| Compound | Symmetry | Theory | Bulk modulus [GPa] |
|---|---|---|---|
| tantalum indium tin sulfide (TaIn31Sn16S16) | P1 | r²SCAN+rVV10 | 43 |
| hafnium telluride (HfTe5) | Cmcm | r²SCAN+D4 | 23 |
| cadmium manganese oxide (CdMn2O4) | I41/amd | r2SCAN | 130 |
| intermetallic SmMgIn | P-62m | r2SCAN | 56 |
| lithium chromium oxide (Li4CrO4) | Cmcm | r²SCAN+U | 89 |
| intermetallic MgPd6Pb | P4/mmm | r2SCAN | 145 |
| Cu2ZnGeTe2Se2 | C2 | r²SCAN+rVV10 | 64 |
| hafnium tantalum carbide (Hf5TaC4) | C2/m | r2SCAN | 194 |
| V2SiO4 | Fd-3m | r2SCAN | 207 |
| intermetallic CaAl3 | P63/mmc | r2SCAN | 63 |
| calcium mercury nitride (Ca3HgN) | Pm-3m | PBEsol | 53 |
| ThCu3 | Cmcm | r2SCAN | 113 |